First-principles data

TiMo2GaC2 (space group No. 194), point defect Li_Ga, 1 of 8 replaced by HSE → near-Fermi-level density of states (DOS, window half-width ≈ 0.4 eV) 0.310 states/eV per atom